Compound & Space group & System & Functional & Result & experiment \\
\hline
H10 Mg3 Sr2 & C2/m, no. 12 & electron carriers & HSE06 + SOC & peak thermoelectric power factor per relaxation time at 300 K 7.1 ×10¹⁰ W/(m K² s); peak thermoelectric power factor per relaxation time at 600 K 16 ×10¹⁰ W/(m K² s); peak thermoelectric power factor per relaxation time at 900 K 26 ×10¹⁰ W/(m K² s) & - \\
Pt1 S1 Si1 & Pca21, no. 29 & T = 600 K & r²SCAN & 50% quantile of the κ_L-weighted phonon frequency distribution 78 1/cm; 90% quantile of the κ_L-weighted phonon frequency distribution 114 1/cm & - \\
VO2 (vanadium dioxide) & I4/m, no. 87 & - & HSE06 & optical permittivity ε_opt 5.25; refractive index (RI) 2.29; Δn 0.091; normal-incidence reflectance below the band gap 0.154; clamped-ion polarisability 5.05 Å³ per formula unit & VO2 (P21/c): electronic permittivity 9.7, refractive index 2.76 (at 3400 nm) \\
In2 Mg1 N2 & R-3m, no. 166 & - & r²SCAN & V/N 14.6 Å³/atom & - \\
C6H16N2O10Te2V2 & P-1 & electrons & HSE06 + SOC & thermoelectric power (TEP) at 600 K with doping of 1e+18 per cubic centimetre -725 uV/K; thermoelectric power (TEP) at 600 K with doping of 1e+19 per cubic centimetre -527 uV/K; thermoelectric power (TEP) at 600 K with doping of 1e+20 per cubic centimetre -327 uV/K; thermoelectric power (TEP) at 600 K with doping of 1e+21 per cubic centimetre -122 uV/K & - \\
Al2 Ge1 La2 S8 & Cmc21, no. 36 & - & r²SCAN & max. longitudinal piezo coefficient e 0.73 C/m2; highest longitudinal piezoelectric charge constant d 13.4 pC/N; largest piezoelectric shear constant d 12.3 pC/N; magnitude of the hydrostatic piezoelectric coefficient d_h 8.9 pC/N; max. longitudinal piezo voltage constant g 105 mV m/N; maximum k_t² 6.5 % & - \\
FeRuP4 & P2/m & - & HSE06 + SOC & S_undoped(600 K) 304 uV/K; S_undoped(900 K) 161 uV/K & - \\
ordered Ga0.25Al0.75P & P-43m, no. 215 & - & r²SCAN & rms atomic displacement of gallium per Cartesian direction at 0 K 0.042 angstrom; rms atomic displacement of aluminum per Cartesian direction at 0 K 0.051 angstrom; rms atomic displacement of phosphorus per Cartesian direction at 0 K 0.047 angstrom & - \\
MgSO4·H2O & C2/c & - & r²SCAN & heat capacity per unit mass at constant volume and 298 K 0.896 kJ/(kg K) & - \\
La1 S3 Sc1 & Pnma, no. 62 & T = 600 K & r²SCAN & phononic part of the thermal conductivity 1.2 W m⁻¹ K⁻¹; lattice contribution to thermal conductivity in the isotopically pure limit 1.2 W m⁻¹ K⁻¹; lattice thermal conductivity at a grain size of 100 nm 1.1 W m⁻¹ K⁻¹; lattice contribution to the thermal diffusivity 0.63 mm²/s; ρc_v 1.87 MJ/(m³ K); C_v-weighted anharmonic phonon linewidth as % of frequency 4.8 & - \\
layered perovskite La2Ag2Ti3O10 & - & free holes & HSE06 + SOC & thermoelectric power (TEP) at 600 K with doping of 1e+18 per cubic centimetre 875 uV/K; thermoelectric power (TEP) at 600 K with doping of 1e+19 per cubic centimetre 676 uV/K; thermoelectric power (TEP) at 600 K with doping of 1e+20 per cubic centimetre 478 uV/K; thermoelectric power (TEP) at 600 K with doping of 1e+21 per cubic centimetre 278 uV/K & - \\
Mg2 Ni1 O3 & Immm, no. 71 & - & r2SCAN+U & percentage lattice strain Δa/a at 1% volume dilatation 0.33; per cent change in b-axis length for a unit-cell volume change of 1 per cent 0.34; percent change in lattice parameter c per 1% change in volume 0.34 & - \\